DFT results

fluorine-terminated m-HfO<sub>2</sub>(-111) with a F surface density of 18.3 nm⁻², ligand transfer F* + SiH4 → H* + SiH3F, which hands H to a top Hf atom (originally bonded to 5 F and 3 O), 1.31 nm² surface cell
functional: HSE06-D3(BJ)//r2SCAN+rVV10
remark: not checked against measurements; the starting site has a lower form; the surface is metastable, as it has a lower form
adsorption energy before reaction (negative if bound): -0.34 eV
reaction energy with products still adsorbed, relative to the separated reactants: 0.67 eV
overall reaction energy for the lowest-energy surface structure found, separated reactants to separated products: 0.52 eV

nitrogen substituting for oxygen in amorphous gallium zinc oxide with Ga:Zn = 1:2, site mean, E<sub>F</sub> set to the CBM, μ values = ½E(N<sub>2</sub>) and ½E(O<sub>2</sub>)
functional: DD-PBE0
remark: a learned potential made the glass; not checked against measurements, and a related check on crystals missed; a single hole may be bound too weakly
defect formation energy, q = 0: 4.63 eV

MoH2(cyclo[CCHCHCHCH])Cp adsorbed on Mo/Si-terminated tetragonal MoSi2(110)
functional: rev-vdW-DF2
remark: an adsorbate's ring lies on the surface, and has nearly left its metal
d(Mo_ads–Si_surf), shortest: 2.48 Å
shortest bond from adsorbate Mo to surface Mo: 3.10 Å
d(C_ads–Si_surf), shortest: 2.37 Å
d(C_ads–Mo_surf), shortest: 2.33 Å
d(H_ads–Mo_surf), shortest: 1.92 Å
d<sub>max</sub>(Mo-C) within the adsorbate: 2.35 Å

amorphous In-Ga oxide (In:Ga = 1:1), Ga atom (bonded to 4 O; 3.48 Å from the defect) at an O vacancy (charge +2; the missing O was bonded to 3 Ga; nearest metals Ga at 2.2 Å, Ga at 2.2 Å, Ga at 2.8 Å, Ga at 2.9 Å and Ga at 3.5 Å)
functional: r2SCAN
remark: such values missed their lab check; a learned potential made the glass
NQCC C_Q for Ga-71: -13.4 MHz
EFG asymmetry parameter η: 0.47

zinc-blende GaAs [F-43m], Be<sub>Ga</sub>-Li<sub>i</sub> associate, charge 0, atom: Li with 1 Be at 2.41 Å, 3 Ga at 2.60 Å and 6 As at 2.68 to 2.89 Å, part of the defect
functional: r2SCAN ΔSCF
remark: such values missed their lab check, which had only other elements; one k-point can split like atoms by about 0.3 eV
Li 1s core-level binding energy shift relative to substitutional Li on the Ga site in charge state -2: 3.00 eV
Li 1s initial-state CLS vs. Li_Ga (q = -2): 2.80 eV
core-hole screening contribution to the Li 1s binding-energy shift with respect to substitutional Li_Ga with charge -2: 0.20 eV

cubic Y<sub>2</sub>O<sub>3</sub>, Hf<sub>Y</sub>-H<sub>i</sub> associate, charge -1, spin 1/2, on the Y site with 6 O at a mean 2.28 Å, about C1 symmetry, nucleus: Y with 6 O at 2.27 to 2.36 Å, 3.81 Å from the atom with the most spin
functional: HSE06
remark: hardly checked against measurements for such a metal; the orbital term is left out, and may be large; the isotropic part lacks core polarization
⁸⁹Y hyperfine A-tensor eigenvalue of smallest magnitude: -29.3 MHz
⁸⁹Y principal hyperfine coupling constant (intermediate in magnitude): -29.4 MHz
⁸⁹Y HFC principal value (largest in magnitude): -33.8 MHz

the reaction SiH3OCH(CH3)2* → CH3CH(CH3)O* + SiH3* on Si/Ti-terminated C54-TiSi2(131) (axes a < b < c)
functional: harmonic transition-state theory on optB88-vdW//rev-vdW-DF2
remark: the same calculation in rev-vdW-DF2 missed its lab check on barriers; no saddle, as the path falls straight to the products
log₁₀ of the forward rate constant k<sub>f</sub> (s⁻¹) at 200 °C: 13.0
log₁₀ of the forward rate constant k<sub>f</sub> (s⁻¹) at 300 °C: 13.1
log₁₀ of the forward rate constant k<sub>f</sub> (s⁻¹) at 400 °C: 13.1
common logarithm of the rate constant of the back reaction in s⁻¹ per site, at 300 °C and unit coverages: 5.8
base-10 logarithm of the reactive sticking coefficient at 300 °C: 0.0

H/Ge(100)-(2×1) (1 ML, one H per dimer atom), surface Ge atom (bonded to H and 2 Ge, and to In of the adsorbate; 0.2 Å above the adsorbate-free surface's top heavy atom) beside reacted InMe3 (split into C2H6In (on Ge) and CH3 (on Ge)), surface coverage 0.78 nm⁻²
functional: PBEsol ΔSCF on r2SCAN+rVV10 geometries
remark: its lab check passed, but had no case like this; a 3p hole stands in for the 3d one; other products may be lower
binding energy E<sub>b</sub> of the germanium 3d5/2 level with respect to the vacuum level of the surface without adsorbates (calibrated to one measured line): 33.63 eV
Ge 3d5/2 core-level shift with respect to the substrate line: -0.08 eV

vacancy-compensated Sc-doped Pca2₁ HfO<sub>2</sub>, Sc on 6.25% of cation sites and vacancies on 1.56% of O sites, (001)-oriented film at -2% epitaxial strain, biaxial, one Hf<sub>30</sub>Sc<sub>2</sub>O<sub>63</sub> special quasirandom structure, uniform switching through the Pbcm phase, oxygen ions passing through the cation planes
functional: r2SCAN+rVV10
V/N<sub>cation</sub> at the transition state: 32.05 Å^3
calculated bandgap (at the transition state): 3.55 eV

first transition state for breaking the Hf-N bond of the cluster Hf(OH)<sub>3</sub>-NHHf(OH)<sub>3</sub> (modelling the oxidised surface of hafnium nitride) with H<sub>3</sub>PO<sub>4</sub> in water, 3 further explicit waters, etchant at 1 mol/L, a path on which the metal first binds the new group; at this point: Hf-O forms
functional: B3LYP-D4/C-PCM
imaginary frequency (absolute value): 60 cm^-1

amorphous In-Ga-Zn oxide (In:Ga:Zn = 2:3:1), Ga atom (neighbours O at 1.92, 1.93 and 2.04 Å; H at 1.54 Å; nearest metal Ga at 3.15 Å; 1.54 Å from the defect) at an O vacancy with one H 2.3 Å away (charge 0; as H on metal; the missing O was bonded to 2 Ga and 1 Zn; the metals nearest to the vacant site are Ga at 1.6 Å, Zn at 2.6 Å, Ga at 2.9 Å, Zn at 3.4 Å and Ga at 3.4 Å)
functional: LAK on r2SCAN geometries
remark: not checked against measurements; a learned potential made the glass; the isotropic part lacks core polarization; this form is never the stable one in HSE06
isotropic average Tr(A)/3 of the ⁶⁹Ga hyperfine tensor: 143 MHz
⁶⁹Ga principal hyperfine coupling (smallest in magnitude): 136 MHz
intermediate-magnitude principal component of the gallium-69 hyperfine interaction: 137 MHz
⁶⁹Ga hyperfine principal value (largest in magnitude): 155 MHz

an NbOI2-type monolayer of NbOI2, at -1% biaxial strain, uniform polarization reversal at fixed lattice, s is the path length over all atoms
functional: r2SCAN+rVV10
remark: not checked against measurements
metal off-centring along the M–O chain axis at s = 0.05 Å: 0.02 Å
metal off-centring along the M–O chain axis at s = 0.1 Å: -0.01 Å
metal off-centring along the M–O chain axis at s = 0.16 Å: -0.04 Å
metal off-centring along the M–O chain axis at s = 0.2 Å: -0.02 Å
metal off-centring along the M–O chain axis at s = 0.24 Å: 0.00 Å

β-Ga<sub>2</sub>O<sub>3</sub>, C<sub>O</sub>-Fe<sub>Ga</sub> associate, lowest-energy structure taken separately for each charge
functional: HSE06
remark: the pair may not be bound; not checked against measurements
V<sub>rel</sub> (q = 0): 6.9 Å^3

perovskite-phase CaTiO<sub>3</sub> with Ba occupying 4 of the Ca sites and Hf occupying 4 of the Ti sites in 8 formula units, space group P1, single quasi-random configuration, relaxed stress-free cell, referred to pseudocubic axes a ≤ b ≤ c
functional: r2SCAN+rVV10
remark: not checked against measurements
lattice parameter a: 3.979 Å
cell parameter along the b axis: 4.000 Å
c lattice parameter: 4.055 Å
V<sub>cell</sub>/Z: 64.54 Å^3

SiO<sub>2</sub>/4H-SiC structure (polar faces) after nitridation, O atom (bonded to 2 Si at 1.63 to 1.64 Å with an angle of 127°; 2.4 Å from the defect's centre; 2.3 Å into the amorphous SiO2 from the interface at the C face (000-1) of 4H-SiC) at an O vacancy (charge 0; 1.5 Å into the amorphous SiO2 from the interface at the C face (000-1) of 4H-SiC) in a stack
functional: HSE06 ΔSCF
remark: atoms' shifts narrowly missed their lab check; one small model of the interface
E<sub>B</sub>(O 1s, with defect) − E<sub>B</sub>(O 1s, same atom without defect): -0.20 eV

splitting of adsorbed H<sub>2</sub> into 2 hydrogen adatoms on the (211) surface of rhodium precovered with 2.2 ethylcyclopentadienyl ligands per square nanometer, surface cell area 1.78 nm²
functional: rev-vdW-DF2
remark: this method missed its lab check on clean surfaces' barriers; the layer rearranges into a higher form than its reference, and a lower one may exist; the search may have missed a lower arrangement of the layer
reverse reaction barrier with respect to separately adsorbed products: 0.94 eV
transition-state energy referenced to the vapour-phase reactant: -0.05 eV

layered hexagonal (held flat) GaN with Zn on 6.25% of the cation sites and W on 2.08% of the cation sites, stress-free, one quasi-random Ga44Zn3WN48 cell
functional: r2SCAN+rVV10
average AIM (Bader) charge of Ga: 1.70 e
average AIM (Bader) charge of Zn: 1.14 e
average AIM (Bader) charge of W: 2.53 e
average AIM (Bader) charge of N: -1.69 e

wurtzite AlN [P63mc], Ta on Al's site, charge +1, spin 1/2, about Cs symmetry, nucleus: Ta with 5 N at 1.96 to 2.78 Å, part of the defect and with the most spin
functional: PBEsol on HSE06 geometries
remark: transition-metal guests' couplings missed their lab check; much of the isotropic part may be the PAW potential's error; the PAW potential made test molecules' isotropic parts too large; the orbital term is left out, and may be large; the isotropic part lacks core polarization
¹⁸¹Ta isotropic hyperfine constant a: -206 MHz

subsurface carbon occupying an interstitial position in Al-terminated Al<sub>3</sub>Ti(110), C coverage of 1.4 atoms/nm², most favorable site at most 2.15 Å beneath the surface
functional: r2SCAN+rVV10 on rescaled rev-vdW-DF2 geometries
remark: the same calculation in rev-vdW-DF2 missed its lab check on pure metals
energy change on absorbing C from CH<sub>4</sub>(g) and releasing 2 H<sub>2</sub>(g) (negative if energetically favourable): 1.29 eV
energy relative to adsorbed C: -1.09 eV

NbSi<sub>2</sub> [P6<sub>2</sub>22], vacancy-mediated migration of Hf, substituting for Nb, as a complex with a vacant Nb site
functional: r2SCAN
remark: not checked against measurements; an upper bound; activation energies built on it missed their lab check
diffusion barrier along [001]: 4.91 eV
upper bound on the 3D migration barrier: 5.20 eV
energy of the highest solute–vacancy exchange transition state above the lowest-energy solute–vacancy pair: 4.17 eV

loss of one H atom from adsorbed BH<sub>3</sub> to the Ir(211) surface, leaving BH<sub>2</sub>* and H*, at a fluorine precoverage of 14.6 atoms per nm², surface cell area 1.09 nm²
functional: harmonic transition-state theory on RPBE//rev-vdW-DF2
remark: the layer rearranges into a higher form than its reference, and a lower one may exist; the layer has a lower arrangement that the search missed; the barrier may be far too high, as the path may not begin at the reactant's lowest pose; the saddle has no imaginary mode on a rigid slab; the saddle is mainly another motion than the bond's breaking
log₁₀ of the forward rate constant k<sub>f</sub> (s⁻¹) at 200 °C: 10.4
log₁₀ of the forward rate constant k<sub>f</sub> (s⁻¹) at 300 °C: 10.8
log₁₀ of the forward rate constant k<sub>f</sub> (s⁻¹) at 400 °C: 11.2

Al<sub>3</sub>Ni<sub>2</sub> [P-3m1], Pt<sub>Ni</sub>, chemical potentials bounded by the elemental phases or spontaneous vacancy formation, competing compounds not considered
functional: r2SCAN
remark: not checked against measurements
dissolution energy of Pt from bulk Pt (Ni-rich): -0.90 eV
dissolution energy of Pt from bulk Pt (Al-rich): -2.50 eV

second transition state in the aqueous cleavage of the Si-H bond of Si(OH)3-H by OH⁻ with N(CH3)4⁺, 3 further explicit waters, etchant at 1 mol/L, its parts already together, associative path; at this point: Si-H breaks and H transfer
functional: B3LYP-D4/C-PCM
Si-H bond distance (bond to the leaving group): 2.308 Å
imaginary frequency (absolute value): 366 cm^-1

vacancy-compensated Al-doped Pca2₁ HfO<sub>2</sub>, Al on 12.5% of cation sites and vacancies on 3.12% of O sites, (111)-oriented film at -2% epitaxial strain, biaxial, one Hf<sub>28</sub>Al<sub>4</sub>O<sub>62</sub> special quasirandom structure, uniform switching in which polar layers become spacers and vice versa
functional: r2SCAN+rVV10
remark: this method missed its lab check; a more distorted form of the stress-free polar phase is lower; probably an upper bound; real films switch at far lower fields
E<sub>c</sub>,int from the path's maximum slope, forward direction: 5.8 MV/cm
backward intrinsic coercive field (maximum-slope estimate from the switching path): 7.5 MV/cm

ordered AlSb<sub>0.75</sub>As<sub>0.25</sub> [P-43m], P<sub>Al</sub>, alloy with ordered site occupancies
functional: r2SCAN+rVV10 with HSE06 band edges
q<sub>min</sub> (lowest stable charge state): 0.00 e

RhCl(CO)<sub>2</sub>* → RhCl(CO)* + CO* on the Al/Rh-terminated RhAl(110) surface with 15.8 preadsorbed Al atoms/nm², surface cell area 1.01 nm²
functional: rev-vdW-DF2
remark: this method missed its lab check on clean surfaces' barriers; the barrier may be far too high, as the path may not begin at the reactant's lowest pose; the saddle has no imaginary mode on a rigid slab; the surface itself rearranges
transition-state energy referenced to the vapour-phase reactant: -3.49 eV

t-Hf<sub>0.75</sub>Zr<sub>0.25</sub>O<sub>2</sub>:Y (P42/nmc) with 12.5% Y on the cation sublattice and 3.12% charge-compensating V_O on the O sublattice, unstressed, disorder represented by a single Hf<sub>21</sub>Zr<sub>7</sub>Y<sub>4</sub>O<sub>62</sub> quasirandom cell
functional: r2SCAN+rVV10
remark: not checked against measurements
calculated bandgap (counting any defect levels): 4.70 eV

non-crystalline In-Zn oxide of metal composition In:Zn = 5:1, In atom (with a share of the trapped electrons; neighbours O at 2.14, 2.25, 2.26 and 2.27 Å; nearest metal In at 3.03 Å; 3.35 Å from the defect) at interstitial H (charge -1; as a hydroxyl; nearest metals Zn at 2.5 Å, In at 2.6 Å, In at 2.6 Å, In at 2.7 Å and In at 3.1 Å)
functional: r2SCAN
remark: such values missed their lab check, which had only other elements; a learned potential made the glass; it may ionize in a larger cell; metals trap two of the electrons, and in HSE06 such forms are almost never as stable as charge +1; includes a lasting rearrangement of the glass
C_Q(¹¹⁵In): -155 MHz
EFG asymmetry parameter η: 0.48

H<sub>3</sub>PO<sub>4</sub> attack on an InF<sub>2</sub>(H<sub>2</sub>O)-NHIn(OH)<sub>2</sub>(H<sub>2</sub>O) cluster representing InN with In–N bond rupture in aqueous medium, 1 M etchant, 3 more waters treated explicitly, bond from the metal to the incoming group forms first
functional: PBE0-D3(BJ)/SMD//B3LYP-D4
remark: this method missed its lab check; the change with temperature is unreliable; the metal has fewer neighbors than in many solids, so may react far more easily than its film; the metal may hold too few waters; ωB97M-V's barriers on metals are below measured ones; forms with a further bridge, which can be much lower, were left out
base-10 logarithm of the per-bond Eyring rate in s⁻¹ at 80 °C and an etchant concentration of 1 mol L⁻¹: 1.6
base-10 logarithm of the per-bond Eyring rate in s⁻¹ at 160 °C and an etchant concentration of 1 mol L⁻¹: 3.4

a-Ti<sub>60</sub>Al<sub>15</sub>O<sub>25</sub>, structure obtained by quenching the liquid
functional: r2SCAN on PBEsol geometries
remark: a learned potential made the glass
rough fraction of the site-projected N(E<sub>F</sub>) on Ti sites: 96 %
rough fraction of the site-projected N(E<sub>F</sub>) on Al sites: 1 %
rough fraction of the site-projected N(E<sub>F</sub>) on O sites: 2 %

bilayer of GaSe-type Ga2SSe (Se-Ga-Ga-S from the bottom) on SnS2 in AbC AbbA stacking, site order bottom to top, uppercase = anion, coherently strained layers
functional: rev-vdW-DF2
remark: not checked against measurements; sensitive to the choice of valence shells
vdW gap d<sub>vdW</sub> (atomic plane to atomic plane): 3.061 Å

amorphous In-Ga oxide (In:Ga = 2:1), Ga atom (with a share of the trapped electrons; neighbours O at 1.85, 1.87 and 1.92 Å; nearest metal In at 2.68 Å; 1.71 Å from the defect) at an O vacancy (charge 0; the missing O was bonded to 2 In and 2 Ga; nearest metals In at 1.7 Å, Ga at 1.7 Å, In at 2.1 Å, Ga at 2.9 Å and Ga at 3.6 Å)
functional: HSE06 on r2SCAN geometries
remark: such values missed their lab check; a learned potential made the glass; includes a lasting rearrangement of the glass; the sign means little, as η is near 1
NQCC C_Q for Ga-71: 14.0 MHz
EFG asymmetry parameter η: 0.90